{"compound": "tantalum(IV) sulfide", "space_group": "R-3m", "method": "r²SCAN+rVV10", "density of states within about 0.2 eV of the Fermi level [states/eV per atom]": 0.456, "mean Fermi velocity [10⁵ m/s]": 5.673}
{"compound": "MgGeSe2", "space_group": "P-6m2", "method": "rVV10", "density of states within about 0.2 eV of the Fermi level [states/eV per atom]": 0.431}
{"compound": "HfSnTe4", "space_group": "P-3m1", "method": "GGA-PBE", "density of states within about 0.2 eV of the Fermi level [states/eV per atom]": 0.349}
{"compound": "ordered Si0.5Sn0.5", "space_group": "Cm", "system": "biaxial ε_∥ = +0.75%, (001) plane", "method": "r²SCAN", "density of states within about 0.2 eV of the Fermi level [states/eV per atom]": 0.030, "energy relative to the unstrained cell [meV/atom]": 1.169, "mean in-plane stress, positive in tension [GPa]": 0.922}
{"compound": "BiTaS2Se2", "space_group": "Cm", "system": "uniaxial ε_[010] = +3%, ε_⊥ = 0", "method": "PBE+D3(BJ)", "density of states within about 0.2 eV of the Fermi level [states/eV per atom]": 0.242, "energy relative to the unstrained cell [meV/atom]": 6.708, "uniaxial stress, positive in tension [GPa]": 2.997}
{"compound": "silicon carbide", "space_group": "Pmma", "method": "LDA", "density of states within about 0.2 eV of the Fermi level [states/eV per atom]": 0.148}
{"compound": "B2 ruthenium aluminide", "space_group": "Pm-3m", "system": "uniaxial strain ∥ [001]: +2.4%", "method": "LDA", "density of states within about 0.2 eV of the Fermi level [states/eV per atom]": 0.807, "mean Fermi velocity [10⁵ m/s]": 5.448}
{"compound": "Zr2AlC MAX phase", "system": "uniaxial strain ∥ [0001]: -0.5%", "method": "GGA-PBEsol", "density of states within about 0.2 eV of the Fermi level [states/eV per atom]": 0.340, "energy relative to the unstrained cell [meV/atom]": 0.294, "uniaxial stress, positive in tension [GPa]": -1.026}
{"compound": "ThCoPb", "space_group": "P-62m", "method": "AM05", "density of states within about 0.2 eV of the Fermi level [states/eV per atom]": 0.387}
{"compound": "ordered Ta0.5Nb0.5Mo", "space_group": "P2/m", "system": "uniaxial strain ∥ [100]: +3.6%", "method": "LDA (VWN)", "density of states within about 0.2 eV of the Fermi level [states/eV per atom]": 0.644, "mean Fermi velocity [10⁵ m/s]": 6.217}
{"compound": "TiTaO4", "space_group": "Cmmm", "method": "GGA-PBEsol", "density of states within about 0.2 eV of the Fermi level [states/eV per atom]": 0.539, "spin polarisation near the Fermi level [%]": 37.71, "largest spin moment on one atom [μB]": 0.350}
{"compound": "VFe", "space_group": "Pm-3m", "method": "GGA-PBEsol", "density of states within about 0.2 eV of the Fermi level [states/eV per atom]": 1.335, "mean Fermi velocity [10⁵ m/s]": 2.818, "spin polarisation near the Fermi level [%]": 62.36, "largest spin moment on one atom [μB]": 0.924, "expt.": "ordered moment 1.14 μB (CsCl type, ordered, for Fe, approximate, derived from sublattice moments of 80% ordered sample)"}
{"compound": "hcp cadmium metal", "system": "biaxial ε_∥ = -1%, (0001) plane", "method": "GGA-PBE", "remark": "doubtful", "density of states within about 0.2 eV of the Fermi level [states/eV per atom]": 0.252}
{"compound": "GaP", "space_group": "P63/mmc", "system": "at 3 GPa", "method": "rSCAN", "density of states within about 0.2 eV of the Fermi level [states/eV per atom]": 0.068}
{"compound": "TiPdSi2", "space_group": "Pmn21", "method": "TPSS", "density of states within about 0.2 eV of the Fermi level [states/eV per atom]": 0.424}
{"compound": "Fe3Co3Si2", "space_group": "R3m", "system": "biaxial ε_∥ = -3%, (0001) plane", "method": "LDA", "remark": "doubtful", "density of states within about 0.2 eV of the Fermi level [states/eV per atom]": 0.421, "spin polarisation near the Fermi level [%]": -1.34}
{"compound": "Pb2BiNbO6", "space_group": "P4/mmm", "system": "at a pressure of 4 GPa", "method": "LDA", "density of states within about 0.2 eV of the Fermi level [states/eV per atom]": 0.229}
{"compound": "nickel monoaluminide", "space_group": "R-3m", "method": "GGA-PBEsol", "density of states within about 0.2 eV of the Fermi level [states/eV per atom]": 0.387, "mean Fermi velocity [10⁵ m/s]": 6.471}
{"compound": "NiAs-type MoN", "space_group": "P63/mmc", "system": "+2.25% biaxial strain in the (11-20) plane", "method": "rSCAN", "density of states within about 0.2 eV of the Fermi level [states/eV per atom]": 0.505, "mean Fermi velocity [10⁵ m/s]": 6.648}
{"compound": "ordered NiSi0.75Ge0.25", "space_group": "Pm", "system": "-2.25% (010) biaxial strain, out-of-plane dimension fixed", "method": "GGA-PBEsol", "density of states within about 0.2 eV of the Fermi level [states/eV per atom]": 0.267}
{"compound": "PbSiGe2", "space_group": "P3m1", "system": "-0.75% uniaxial strain along [0001]", "method": "r²SCAN", "density of states within about 0.2 eV of the Fermi level [states/eV per atom]": 0.094, "energy relative to the unstrained cell [meV/atom]": 0.530, "uniaxial stress, positive in tension [GPa]": -0.870}
{"compound": "ordered Si0.5Ge0.25Sn0.25", "space_group": "R3m", "system": "+3% shear, axes [11-20] and [0001]", "method": "GGA-PBEsol", "density of states within about 0.2 eV of the Fermi level [states/eV per atom]": 0.073, "energy relative to the unstrained cell [meV/atom]": 2.518, "shear stress [GPa]": 1.121}
{"compound": "MnFe", "space_group": "P-6m2", "method": "AM05", "density of states within about 0.2 eV of the Fermi level [states/eV per atom]": 1.148, "mean Fermi velocity [10⁵ m/s]": 3.473}
{"compound": "CuNi2Sn", "space_group": "Fm-3m", "method": "GGA-PBEsol", "density of states within about 0.2 eV of the Fermi level [states/eV per atom]": 0.534, "mean Fermi velocity [10⁵ m/s]": 6.303}